crystal, space group, system, lab value, theory, remark, result
Ga2 N1 Ti6, P4/mmm, -, -, DFT-r2SCAN, -, density 5.48 g/cm³; energy above competing phases 54 meV/atom; cohesive energy 5.04 eV/atom; states at Fermi level 0.80 per eV per atom
Ag1 Pd6 Ta1, P4/mmm, C_i center, -, DFT-r2SCAN, -, binding energy of one added C atom -1.27 eV; volume that one added C atom takes up 7.6 Å³; change of the cell's net moment with one C atom added 0.00 μB
Ge1 Se2 Sr1, P21/c, -, -, DFT-HSE06, -, formation energy -1.23 eV/atom
RbCo2Al9, P6/mmm, -, -, DFT-r2SCAN, -, root-mean-square Fermi velocity 5.30 10⁵ m/s; plasma frequency along a 2.69 eV; plasma frequency along b 2.69 eV; plasma frequency along c 4.57 eV
beta-strontium carbodiimide, -, -, -, r2SCAN+rVV10, -, depth of the self-trapped hole's level 1.04 eV; hole self-trapping energy 0.29 eV
H1 Na1 O9 Si3 Sr2, P-1, -, -, DFT-r2SCAN, -, theoretical least direct gap 5.25 eV
BaSrZnP2, Cmc21, -, -, r2SCAN+rVV10, -, volume 26.5 Å³/atom
Cu1 Ga1 S1 Se1, I212121, -, "Cu1 Ga1 S1 Se1 (I-42d): optical gap = 1.92 eV (temperature not clearly stated, probably 77 K, absorption)", DFT-HSE06, -, theoretical least direct gap 1.79 eV
Sc3 Se2 Si1, Immm, -, -, DFT-r2SCAN, -, formation energy -1.54 eV/atom
Co1 Sc2 Th1, Cmcm, -, -, r2SCAN+rVV10, -, magnetic moment 0.00 μB/atom
Na3 Se4 V1, I-43m, -, -, DFT-r2SCAN, -, bulk modulus 24 GPa
Al6 Co1 Cu3, P3m1, -, -, DFT-r2SCAN, -, theoretical band gap 0.00 eV
HgInGaSe4, I-4, -, -, DFT-HSE06, -, theoretical band gap 1.66 eV
Ba1 Cu1 Zn2, Cmcm, (021) facet, -, DFT-r2SCAN, -, surface energy 0.79 J/m2
O8 Sc2 V3, C2/m, -, -, DFT-r2SCAN, -, density 4.14 g/cm³; energy above competing phases 83 meV/atom; cohesive energy 6.49 eV/atom; states at Fermi level 0.28 per eV per atom
scheelite-type calcium molybdenum oxide, -, -, -, DFT-r2SCAN, -, electronic permittivity by r2SCAN 3.75
ilmenite-type zinc tin trioxide, -, (0001) facet, -, "HSE06, as a correction to r2SCAN+rVV10", -, ionisation energy by HSE06 7.85 eV; electron affinity by HSE06 at the most stable face 4.45 eV
P15 Tb16 W1, Im-3m, -, -, DFT-r2SCAN, 4f moments left out, magnetic moment 0.00 μB/atom
Cr3GeN, P-421m, (001) surface, -, DFT-r2SCAN, -, surface energy 1.43 J/m2
Cu2 Ge1 Hg1 S3 Se1, Cm, -, -, DFT-HSE06, -, theoretical least direct gap 0.94 eV; theoretical band gap with spin-orbit coupling 0.93 eV
L10 MnGa, -, -, -, DFT-r2SCAN, -, volume 14.1 Å³/atom
o'-phosphorus(V) oxide, -, "scheme: MBD-FI, parts: layers", -, HSE06 without dispersion (on r2SCAN+rVV10's structures), -, exfoliation energy in HSE06 without a dispersion term 15.7 meV/Å²
Ag1 B16 Pt15, Cm, -, -, DFT (LDA), -, density 14.83 g/cm³; energy above competing phases 44 meV/atom; states at Fermi level 0.15 per eV per atom
Au7 Ge4 La3, C2/m, -, -, DFT-r2SCAN, -, formation energy -0.66 eV/atom